Task: estimate the r2SCAN+rVV10 result for the reaction O-SiMe2Cl* + NH3 → O-SiMe2(NH2)* + HCl (co-reactant's ligand exchange; following O-H* + SiMe2Cl2 → O-SiMe2Cl* + HCl; the grafted Si is bonded to one O of the surface) on α-cristobalite SiO2(101) with 4.9 single silanols per nm² (1.63 nm² cell).
Answer: d_Si–N (newly formed bond, final state) 1.74 Å and d_H–O (newly formed bond, final state) 0.99 Å